Crystal  Symmetry  System  Functional  Remark  Result
NbRh  P4/mmm  In_Nb, x_In = 12.5%  WC  -  DOS within ~0.4 eV of EF 0.796 states/eV per atom
(001)-oriented MgB2C2 surface  Pnnm  film 5.5 angstroms in thickness  DFT-PBEsol  -  ionization energy 5.12 eV
YSc3In2N6  C2  neutral Vac_Sc (site 3 of 3), vs. pure elements, 36 atoms/cell  mBEEF  doubtful: it includes the strain energy of another functional's geometry  formation energy 9.50 eV
TaRu5Si4  -  (101) slab, thickness: approx. 9 Å, indexing: ordered cell, substitution: Ir for outermost Ru  DFT-HSE06  -  workfunction 4.74 eV